{"formula": "bare non-crystalline InGaZnO4", "case": "surface Zn atom (bonded to 5 O; 3.0 Å below the adsorbate-free surface's top heavy atom) beside reacted AlEt3 (split into C4H10Al (on O) and C2H5 (on Ga)), adsorption density 0.86 nm⁻²", "xc": "PBEsol ΔSCF on r2SCAN+rVV10 geometries", "remark": "its lab check passed, but had no case like this; one small patch, and a learned potential made the glass; its calibration, in a metal, may not carry over; other products may be lower", "BE(Zn 2p3/2) relative to E_vac of the surface prior to adsorption (single-line experimental calibration) [eV]": 1027.15}